reaction 4/3 AlH3(N(CH3)3)(g) + MoBr4(g) → Mo(s) + 4/3 AlBr3(g) + 4/3 N(CH3)3(g) + 2 H2(g); rev-vdW-DF2 (remark: this method missed its lab check, putting depositions too far uphill); electronic reaction energy -3.14 eV; reaction free energy with each gas at 1 bar (200 °C) -4.51 eV; reaction free energy with each gas at 1 bar (300 °C) -4.77 eV; reaction free energy with each gas at 1 bar (400 °C) -5.04 eV